DFT results

Within PBEsol, LaAuMn2 (No. 160) (remark: not the ground state) is found to have a net moment of 1.63 μB/atom.

GdTeSe2O (No. 129) was studied in PBEsol+SOC, where its net moment equals 1.39 μB/atom.

karelianite (vanadium sesquioxide) was studied in vdW-DF-cx, where its net moment equals 0.42 μB/atom.

Within HSE06, LuCoPO (No. 129) (+0.75% isotropic strain within the (001) plane) is found to have a net moment of 0.16 μB/atom.

manganese telluride (MnTe) (No. 36) was studied in LDA, where its net moment equals 0.00 μB/atom.

Y3Fe2Zn (P4/mmm) was studied in LDA, where its net moment equals 0.55 μB/atom.

Within HSE06, TiAg2Au (No. 69) is found to have a net moment of 0.44 μB/atom.

Within HSE06, Ba2CrNbS5O (No. 107) (remark: not the ground state; doubtful: it relaxed to a cell whose proportions differ from the given one's by over 8%) is found to have a net moment of 0.30 μB/atom.

Within r²SCAN, MoAgNi2 (No. 119) (cell parameters taken from MoRuNi2) is found to have a net moment of 0.00 μB/atom.

ZnCo3Ge2 (No. 191) was studied in PBEsol+SOC, where its net moment equals 0.18 μB/atom.

W2Co3Al (No. 65) (cell parameters taken from Ti2Co3Al) was studied in OFR2, where its net moment equals 0.86 μB/atom.

Within PBEsol+SOC, MoPt2Ni (No. 123) is found to have a net moment of 0.33 μB/atom.

Ni2Cl5F3 (No. 8) was studied in HSE06 (remark: not the ground state; doubtful), where its net moment equals 0.20 μB/atom.

VSnS2Se2 (No. 6) (P = 6 GPa) was studied in r²SCAN, where its net moment equals 0.19 μB/atom.

Within PBEsol, Fe8Co2AlSn (I4/mmm) is found to have a net moment of 1.58 μB/atom.

Within SCAN, HfCo3 (No. 221) (cell parameters taken from HfIr3) is found to have a net moment of 0.74 μB/atom. In the lab, unstrained HfCo3 (C15, Fd-3m) shows a saturation moment per atom of 0.09 μB.